We ran B2GP-PLYP-D3(BJ)//ωB97X-D3(BJ) on the gas-phase dissociative electron attachment e⁻ + Hdmap → (CH3)2NCH2C(CH3)OH⁻ + H (parent molecule: 1-dimethylamino-2-propanol) (remark: not checked against measurements) and found that its thermochemical threshold energy at 0 K is 3.94 eV.
We ran CCSD(T)//ωB97X-D3(BJ) on the H⁻ + HCS⁺ ion-pair channel of gas-phase H<sub>2</sub>CS under electron impact (remark: not checked against measurements) and found that its thermochemical threshold energy at 0 K is 10.75 eV.
When the gas-phase dissociative electron attachment e⁻ + GeH(NMe2) → Ge(NMe2)⁻ + H is calculated with PBE0-D3(BJ)//ωB97X-D3(BJ) (remark: not checked against measurements; a ground state's spin is unsure), the thermochemical threshold energy at 0 K is 2.45 eV.
When the I⁻ + BiI<sub>2</sub>⁺ ion-pair channel of gas-phase BiI<sub>3</sub> under electron impact is calculated with CCSD(T)//ωB97X-D3(BJ) (remark: not checked against measurements), the thermochemical threshold energy at 0 K is 6.56 eV.
We ran ωB97M-V//ωB97X-D3(BJ) on dissociative ionization of gaseous Si(OH)<sub>4</sub> by electron impact to give Si(OH)<sub>3</sub> + OH⁺ + 2 e⁻ (remark: not checked against measurements) and found that its thermochemical threshold energy at 0 K is 18.88 eV.
When the gas-phase dissociative electron attachment e⁻ + SnCl3Br → SnCl2Br + Cl⁻ is calculated with ωB97M-V//ωB97X-D3(BJ) (remark: not checked against measurements), the thermochemical threshold energy at 0 K is -0.05 eV.
When the gas-phase dissociative ionization e⁻ + SiCl2(NEt2) → SiCl(NEt2) + Cl⁺ + 2 e⁻ is calculated with r2SCAN-D4//ωB97X-D3(BJ) (remark: not checked against measurements), the thermochemical threshold energy at 0 K is 16.00 eV.
When the gas-phase dissociative electron attachment e⁻ + ZnMe(OMe) → Zn(OMe)⁻ + CH3 is calculated with ωB97M-V//ωB97X-D3(BJ) (remark: not checked against measurements), the thermochemical threshold energy at 0 K is 1.56 eV.
When the gas-phase ion-pair formation e⁻ + CFClBrI → CClBrI⁺ + F⁻ + e⁻ is calculated with CCSD(T)//ωB97X-D3(BJ) (remark: not checked against measurements), the thermochemical threshold energy at 0 K is 8.76 eV.
When the gas-phase dissociative ionization e⁻ + CF3COMe → CF3C(O)CH2⁺ (rearranged) + H + 2 e⁻ (parent molecule: 1,1,1-trifluoroacetone) is calculated with r2SCAN-D4//ωB97X-D3(BJ), the thermochemical threshold energy at 0 K is 13.60 eV.
When the gas-phase electron-impact dissociative ionization e + RuO<sub>2</sub>I → RuO<sub>2</sub>⁺ + I + 2e is calculated with PBE0-D3(BJ)//ωB97X-D3(BJ) (remark: not checked against measurements; includes a large, rough spin-orbit shift), the thermochemical threshold energy at 0 K is 12.25 eV.
We ran r2SCAN-D4//ωB97X-D3(BJ) on the gas-phase ion-pair formation e⁻ + GeMe3(acac) → GeMe3⁺ + acac⁻ + e⁻ (acac: acetylacetonato) (remark: not checked against measurements) and found that its thermochemical threshold energy at 0 K is 6.83 eV.
When the gas-phase dissociative ionization e⁻ + AlF3(py) → AlF2(py) + F⁺ + 2 e⁻ (py: pyridine) is calculated with B2GP-PLYP-D3(BJ)//ωB97X-D3(BJ) (remark: not checked against measurements), the thermochemical threshold energy at 0 K is 24.50 eV.
When the gas-phase dissociative ionization e⁻ + MoCl4(PMe3) → MoCl3(PMe3)⁺ + Cl + 2 e⁻ is calculated with r2SCAN-D4//ωB97X-D3(BJ) (remark: not checked against measurements), the thermochemical threshold energy at 0 K is 9.88 eV.
We ran B2GP-PLYP-D3(BJ)//ωB97X-D3(BJ) on the gas-phase dissociative electron attachment e⁻ + PH2(iPr) → PH(iPr)⁻ + H (remark: not checked against measurements) and found that its thermochemical threshold energy at 0 K is 2.40 eV.
We ran ωB97M-V//ωB97X-D3(BJ) on dissociative electron capture by gaseous WCl<sub>2</sub>Br<sub>2</sub> to give WCl<sub>2</sub>Br⁻ and atomic bromine (remark: not checked against measurements) and found that its thermochemical threshold energy at 0 K is 1.17 eV.
We ran PBE0-D3(BJ)//ωB97X-D3(BJ) on the gas-phase dissociative ionization e⁻ + InMe2(NMe2) → InMe(NMe2)⁺ + CH3 + 2 e⁻ (remark: not checked against measurements) and found that its thermochemical threshold energy at 0 K is 8.73 eV.
We ran B2GP-PLYP-D3(BJ)//ωB97X-D3(BJ) on the gas-phase dissociative ionization e⁻ + Zr(NMe2)2(OH) → Zr(NMe2)(OH)⁺ + NMe2 + 2 e⁻ (remark: not checked against measurements) and found that its thermochemical threshold energy at 0 K is 9.66 eV.
When the Cl-loss channel forming AlClBr⁻ in DEA to gaseous AlCl2Br is calculated with PBE0-D3(BJ)//ωB97X-D3(BJ) (remark: not checked against measurements), the thermochemical threshold energy at 0 K is 2.47 eV.
When gas-phase negative ion formation via e⁻ + MoO<sub>2</sub>Cl(NH<sub>2</sub>) → MoOCl(NH<sub>2</sub>) + O⁻ is calculated with B2GP-PLYP-D3(BJ)//ωB97X-D3(BJ) (remark: not checked against measurements; a ground state's spin is unsure), the thermochemical threshold energy at 0 K is 5.39 eV.
We ran ωB97M-V//ωB97X-D3(BJ) on the gas-phase dissociative electron attachment e⁻ + Hf(OMe)4(PH3) → Hf(OMe)4⁻ + PH3 (remark: not checked against measurements) and found that its thermochemical threshold energy at 0 K is 0.86 eV.
We ran PBE0-D3(BJ)//ωB97X-D3(BJ) on the gas-phase dissociative electron attachment e⁻ + InCl(NEt2) → In(NEt2) + Cl⁻ (remark: not checked against measurements) and found that its thermochemical threshold energy at 0 K is -0.99 eV.
We ran ωB97M-V//ωB97X-D3(BJ) on dissociative electron capture by gaseous CCl<sub>3</sub>I to give CCl<sub>2</sub>I⁻ and atomic chlorine (remark: not checked against measurements) and found that its thermochemical threshold energy at 0 K is 0.75 eV.
When the gas-phase dissociative ionization e⁻ + CFCl2 → CFCl⁺ + Cl + 2 e⁻ is calculated with ωB97M-V//ωB97X-D3(BJ) (remark: not checked against measurements), the thermochemical threshold energy at 0 K is 12.60 eV.
When gas-phase negative ion formation via e⁻ + ReF<sub>6</sub> → ReF<sub>5</sub> + F⁻ is calculated with PBE0-D3(BJ)//ωB97X-D3(BJ) (remark: not checked against measurements), the thermochemical threshold energy at 0 K is 0.69 eV.
When the gas-phase dissociative electron attachment e⁻ + Mo(iPrCp)H → Mo(iPrCp) + H⁻ is calculated with B2GP-PLYP-D3(BJ)//ωB97X-D3(BJ) (remark: not checked against measurements; a ground state's spin is unsure), the thermochemical threshold energy at 0 K is 2.74 eV.
We ran B2GP-PLYP-D3(BJ)//ωB97X-D3(BJ) on the gas-phase dissociative ionization e⁻ + SiCl(OMe)2 → Si(OMe)2⁺ + Cl + 2 e⁻ (remark: not checked against measurements) and found that its thermochemical threshold energy at 0 K is 11.15 eV.
When the gas-phase dissociative ionization e⁻ + HfCp(NH2)2 → Hf(NH2)2 + Cp⁺ + 2 e⁻ is calculated with B2GP-PLYP-D3(BJ)//ωB97X-D3(BJ) (remark: not checked against measurements; the spin-orbit correction may lower a closed shell slightly too much), the thermochemical threshold energy at 0 K is 12.60 eV.
When dissociative electron capture by gaseous HfF<sub>4</sub>(PH<sub>3</sub>) to form the HfF<sub>4</sub>⁻ anion and neutral PH<sub>3</sub> is calculated with PBE0-D3(BJ)//ωB97X-D3(BJ) (remark: not checked against measurements), the thermochemical threshold energy at 0 K is 0.00 eV.
When the gas-phase dissociative electron attachment e⁻ + S(OH)2 → S(OH) + OH⁻ is calculated with PBE0-D3(BJ)//ωB97X-D3(BJ) (remark: not checked against measurements), the thermochemical threshold energy at 0 K is 1.49 eV.
We ran ωB97M-V//ωB97X-D3(BJ) on the gas-phase dissociative electron attachment e⁻ + PMe2(SMe) → PMe(SMe)⁻ + CH3 (remark: not checked against measurements) and found that its thermochemical threshold energy at 0 K is 1.84 eV.
We ran r2SCAN-D4//ωB97X-D3(BJ) on the gas-phase reaction e + OsOF<sub>3</sub> → OsOF<sub>2</sub> + F⁺ + 2e (remark: not checked against measurements) and found that its thermochemical threshold energy at 0 K is 21.56 eV.